Calculated properties

compound, case, functional, bond distance of the new H-N bond in the final state [Å]
clean TiN (100) facet, "reaction CF3C2H4SH → C3H4F3S* + H* (by S-H scission, with the H going to the surface's N), supercell area of 1.16 nm²", r2SCAN+rVV10, 1.05